Calculated properties

In$_{3}$Ga$_{3}$Al$_{2}$Sb$_{8}$ [Cm]; r²SCAN; cell parameter a: 7.716 angstrom; b-axis lattice constant: 4.456 angstrom; c lattice constant: 29.28 angstrom
GaAlBi$_{2}$ [R3m]; r²SCAN; theoretical band gap: 0.00 eV
BaTiV2O8 [C2/m], As substituting for O (site 1 of 3), 1 in 32; r²SCAN (remark: doubtful: a label or description may not fit the structure that was computed); mean distance between the dopant and its 2 nearest neighbours: 2.196 angstrom
Co3Ga2Ge2 [Immm], (100) surface, 5.8 Å film; optB88-vdW; density of states within about 0.2 eV of the Fermi energy: 0.945 states/eV per atom